Calculated properties

When Cl grain boundary diffusion along the Σ9 (114)[11̄0] symmetric tilt boundary in fcc Rh is calculated with RPBE (remark: the same calculation in r2SCAN missed its lab check), the energy of the substitutional Cl above the most stable state of Cl there is 0.00 eV, the energy of the pair of substitutional Cl and a vacancy on Rh sites above the most stable state of Cl there is 0.40 eV and the energy of the Cl interstitial or interstitialcy above the most stable state of Cl there is 0.89 eV.
When Cl diffusion along the coincidence interface of Mo(110) with Ru(0001) (matched at 15:16 surface cells, rotated by 24.7°, Ru strained by 3% and 0.9%) is calculated with RPBE (remark: the same calculation in r2SCAN missed its lab check; an idealized interface), the energy of the substitutional Cl above the most stable state of Cl there is 0.00 eV, the energy of the pair of substitutional Cl and a vacancy on Mo sites above the most stable state of Cl there is 1.09 eV and the energy of the Cl interstitial or interstitialcy above the most stable state of Cl there is 1.80 eV.
We ran PBEsol on diffusion of Cl along the coincidence interface between Ir(111) and N-terminated TiN(111) (16:13 coincidence cell, rotation angle 13.9°, TiN strained by 0.8% and 0.8%) (remark: the same calculation in r2SCAN missed its lab check; an idealized interface) and found that its energy of the substitutional Cl above the most stable state of Cl there is 0.00 eV, its energy of the pair of substitutional Cl and a vacancy on Ir sites above the most stable state of Cl there is 1.12 eV and its energy of the Cl interstitial or interstitialcy above the most stable state of Cl there is 0.53 eV.